Calculations on Cl substituting for Co at the coincidence interface of Si-terminated CoSi2(111) with N-terminated wurtzite AlN(000-1) (one solute atom per 1.10 nm², with AlN strained 0.7% and 0.7% to fit a 9:13 surface-cell match at 13.9° rotation) with PBEsol (remark: not checked against measurements; an idealized interface, with no sites tried inside the AlN; may depend strongly on the coverage) yield a minimum segregation energy over all sites, relative to a substitutional site in bulk CoSi2 (negative if bound) of -1.32 eV. With PBEsol, we obtain for Ru substituting for Si at the coincidence interface of Si-terminated CoSi2(111) with Ru(0001) (areal solute density 1/0.86 nm⁻², commensurate 7:13 surface cells, θ = 5.2°, ε(Ru) = 2%, 2%) (remark: not checked against measurements; an idealized interface, with no sites tried inside the Ru; the solute relaxes over 1 Å off that site) a minimum segregation energy over all sites, relative to a substitutional site in bulk CoSi2 (negative if bound) of -0.23 eV. Calculations on W substituting for Si at the coincidence interface of Si-terminated CoSi2(111) with N-terminated WC-type TaN(0001) (substituting for Si 0.9 Å from the interface plane, one solute atom per 0.86 nm², matched at 7:12 surface cells, rotated by 10.9°, TaN strained by -2.2% and -2.2%) with r²SCAN (remark: not checked against measurements; an idealized interface, with no sites tried inside the TaN; a lower structure may exist; the clean interface may be only metastable) yield a segregation energy relative to a substitutional site in bulk CoSi2 (negative = favorable segregation) of -0.46 eV. Calculations on S-for-Co substitution at the Σ11 (113)[1-10] symmetric tilt grain boundary in cubic fluorite-type CoSi2 (one solute per 0.94 nm² of boundary area) with RPBE (remark: not checked against measurements; the solute relaxes over 1 Å off that site) yield a minimum segregation energy over all sites, relative to a substitutional site in bulk CoSi2 (negative if bound) of -0.72 eV.